First-principles data

Calculations on the (001) surface plane of monoclinic CuIrCa4 (C2/c) (10.6 Å slab) with PBEsol yield an E_surf of 0.80 J m⁻².
With PET-OMAD-S (machine-learned potential), we obtain for the (10-11) surface of Pd2CuSn4 (R-3m) (11.0 Å film) an E_surf of 0.74 J m⁻².
Calculations on the (11-20) surface plane of trigonal Sn2Zr4CN (P-3m1) (6.6 Å slab) with PET-OMAD-S (machine-learned potential) yield an E_surf of 1.88 J m⁻².
Calculations on the (010) surface of InGa3AsSb3 (Cm) (13.8 Å film) with PET-MAD-S 1.6 (machine-learned potential) yield an E_surf of 0.34 J m⁻².
Calculations on the (100) surface plane of tetragonal NiFeHf6 (I4/mmm) (11.2 Å slab) with PBEsol yield an E_surf of 1.85 J m⁻².
Calculations on the (010) surface plane of monoclinic Sn2Ag4Ba3 (C2/m) (7.2 Å slab) with HSE06 (remark: doubtful: it includes the strain energy of another functional's geometry) yield an E_surf of 0.63 J m⁻².
With PBEsol, we obtain for the (110) surface plane of tetragonal AlFe2W (P4/mmm) (8.1 Å slab) an E_surf of 2.71 J m⁻².
With LDA, we obtain for the (11-20) surface plane of wurtzite MgS (6.0 Å slab) (remark: doubtful: it includes the strain energy of another functional's geometry) an E_surf of 0.76 J m⁻².
Calculations on the (10-10) surface plane of hexagonal MoTa2N3 (P-62m) (13.4 Å slab) with r2SCAN+SOC yield an E_surf of 2.87 J m⁻².
With MS1, we obtain for the (11-20) surface plane of rhombohedral AgRb5As2 (R-3m) (8.9 Å slab) (remark: doubtful: it includes the strain energy of another functional's geometry) an E_surf of 0.33 J m⁻².
Calculations on the (001) surface plane of tetragonal GaNb (I4_1/amd) (9.8 Å slab) with LDA (remark: doubtful: it includes the strain energy of another functional's geometry) yield an E_surf of 2.23 J m⁻².
Calculations on the (100) surface plane of orthorhombic RhCr (Cmmm) (11.4 Å slab) with mBEEF (remark: doubtful: it includes the strain energy of another functional's geometry) yield an E_surf of 2.80 J m⁻².
Calculations on the (110) surface plane of cubic AlNiCoTa (F-43m) (4.2 Å slab) with SOGGA (remark: doubtful: it includes the strain energy of another functional's geometry) yield an E_surf of 2.40 J m⁻².
With PET-MAD-S 1.6 (machine-learned potential), we obtain for the (100) surface plane of orthorhombic Al2Ba3GeSi (Imm2) (10.7 Å slab) an E_surf of 0.81 J m⁻².
Calculations on the (010) surface plane of orthorhombic Nb5Ge (Cmmm) (20.3 Å slab) with r2SCAN yield an E_surf of 2.67 J m⁻².
Calculations on the (11-20) surface plane of hexagonal NbTa2ZrN4 (P-6m2) (4.5 Å slab) with HISS (remark: doubtful: it includes the strain energy of another functional's geometry) yield an E_surf of 2.78 J m⁻².
With MACE-MPA-0 (machine-learned potential), we obtain for the (11-20) surface plane of hexagonal AlHf4C2Se (P-6m2) (8.3 Å slab) an E_surf of 1.87 J m⁻².
Calculations on the (100) surface plane of orthorhombic AlRh5 (Cmmm) (11.3 Å slab) with r2SCAN yield an E_surf of 2.46 J m⁻².
Calculations on the (10-10) surface plane of rhombohedral InAu3Mg4 (R-3m) (6.8 Å slab) with SG4 (remark: doubtful: it includes the strain energy of another functional's geometry) yield an E_surf of 1.00 J m⁻².
Calculations on the (110) surface plane of tetragonal Ag2ScY3 (P4/mmm) (5.0 Å slab) with r2SCAN yield an E_surf of 0.98 J m⁻².
With PBEsol, we obtain for the (100) surface plane of monoclinic Pb2SrCs2Se4 (C2/m) (8.3 Å slab) an E_surf of 0.14 J m⁻².
Calculations on the (010) surface plane of orthorhombic AlNb5 (Cmmm) (6.8 Å slab) with LDA (remark: doubtful: it includes the strain energy of another functional's geometry) yield an E_surf of 2.96 J m⁻².
Calculations on the (100) surface plane of orthorhombic InAgSe2 (11.0 Å slab) with r2SCAN+rVV10 yield an E_surf of 0.43 J m⁻².
Calculations on the (010) surface plane of orthorhombic AgMo6 (Fmmm) (4.4 Å slab) with r2SCAN+D3(BJ)-ATM yield an E_surf of 2.68 J m⁻².
Calculations on the (100) surface plane of tetragonal Cu2AgPSe4 (I-42m) (5.7 Å slab) with SevenNet-l3i5 (machine-learned potential) yield an E_surf of 0.26 J m⁻².
Calculations on the (101) surface plane of tetragonal ZnRh5W4 (P4/mmm) (10.9 Å slab) with PBEsol yield an E_surf of 3.19 J m⁻².
With LDA, we obtain for the (100) surface plane of orthorhombic IrFe5 (Cmmm) (6.1 Å slab) (remark: doubtful: it includes the strain energy of another functional's geometry) an E_surf of 3.42 J m⁻².
Calculations on the (010) surface plane of monoclinic Al2InP3 (Cc) (5.9 Å slab) with HSE06 yield an E_surf of 0.91 J m⁻².
With HSE06, we obtain for the (101) surface plane of tetragonal Sn2AlNb5 (I4/mcm) (4.6 Å slab) (remark: doubtful: it includes the strain energy of another functional's geometry) an E_surf of 1.86 J m⁻².
Calculations on the (110) surface of TiCu8 (I4/mmm) (10.9 Å film) with r2SCAN yield an E_surf of 1.56 J m⁻².
Calculations on the (001) surface plane of orthorhombic GaIrSc (Pnma) (15.0 Å slab) with r2SCAN+SOC (remark: doubtful: it includes the strain energy of another functional's geometry) yield an E_surf of 1.98 J m⁻².
Calculations on the (100) surface plane of monoclinic Au2Pd6Pt (C2/m) (16.7 Å slab) with BEEF-vdW (remark: doubtful: it includes the strain energy of another functional's geometry) yield an E_surf of 1.37 J m⁻².